Simulation summary

[HSE06 on r2SCAN geometries] amorphous oxide with a metal composition of In:Ga:Zn = 2:1:2, O atom (bonded to 2 In and 2 Zn; to 1 In and 2 Zn without the defect; 3.60 Å from the defect) at interstitial H (charge -1; as H on metal; nearest metals Zn at 1.6 Å, Zn at 1.7 Å, Ga at 2.8 Å, Zn at 3.3 Å and Ga at 3.3 Å) (remark: such values missed their lab check; a learned potential made the glass; usually not the lowest form at this charge; the sign means little, as η is near 1): oxygen-17 quadrupolar coupling C_Q = 3.44 MHz
[DFT (r2SCAN)] amorphous oxide of In and Ga in the atomic ratio 1:1, In atom (bonded to 5 O at 2.03 to 2.21 Å), defect-free quenched configuration #1 (remark: such values missed their lab check, which had only other elements; a learned potential made the glass): C_Q (e²qQ/h) of ¹¹⁵In = 263 MHz, ηQ = 0.81